Simulation summary

r²SCAN+rVV10 gives the band of the skeletal bend at Mo bonded to five C and O (mixed with the skeletal bend at C bonded to Mo and O; 2 modes per cell) at the reacting site after the step Mo(CO)6 → Mo(CO)5* + CO on SiO2(101) (α-cristobalite, 4.9 single silanols/nm²) (1.6 nm² cell) (remark: such values missed their lab check in r2SCAN+rVV10; the product may have lower forms) a harmonic freq. (intensity-weighted avg.) of 639 cm⁻¹ and a harmonic frequency with H replaced by D of 639 cm⁻¹.